First-principles data

Task: estimate the RPBE ΔSCF on r2SCAN+rVV10 geometries result for a surface Co atom (bonded to 9 Co, and to Si of the adsorbate; level with the adsorbate-free surface's top heavy atom) beside reacted SiMe3(NHSiMe3) (split into C5H16NSi2 (on Co) and CH3 (on Co)) on bare Co(0001) (coverage 0.68 per nm²) (remark: its lab check passed, but had no case like this; other products may be lower; about the mean of a spin-split line).
Answer: core-level Co 2p3/2 binding-energy shift (relative to the substrate's own line) -0.03 eV